DFT results

Calculations on the aqueous oxidation of the Ge-Si bond of Ge(OH)-Si at a corner of a ten-atom cage cut from silicon and capped with H, as on a (111) face, with Si elsewhere (a cluster model of SiGe) by H2O2 (multistep oxidation in 1 M etchant with 3 extra explicit solvent waters) with PBE0-D3(BJ)/SMD//B3LYP-D4 (remark: this method missed its lab check; the change with temperature is unreliable; ωB97M-V's barriers for Ge and SiGe are far above those from measured etch rates) yield a log₁₀(k$_{TST}$/s⁻¹) per bond (80 °C, [etchant] = 1 M) of -1.5.